When Au6Cu2In (Immm, #71) is calculated with DFT (r2SCAN) (remark: doubtful: the cell and its end members may not have kept one structure), the energy of mixing from Cu8In and Au8In in the I4/mmm structure is -20.97 meV/atom.
We ran DFT (LDA) on Cu5Au3In (Imm2) (remark: doubtful: it includes the strain energy of another functional's geometry) and found that its energy of mixing from Cu8In and Au8In in the I4/mmm structure is -13.75 meV/atom.